free-standing 2H-WSe₂ monolayer with an adsorbed Mo atom
functional: HSE06 hybrid DFT
remark: the same atoms are lower as another defect; not checked against measurements
defect formation energy in the neutral charge state, with the Mo chemical potential set by bcc Mo: 4.93 eV

free-standing 2H-WS₂ monolayer with an adsorbed Br atom
functional: HSE06 hybrid DFT
remark: not checked against measurements
neutral defect formation energy relative to bulk Br: 0.81 eV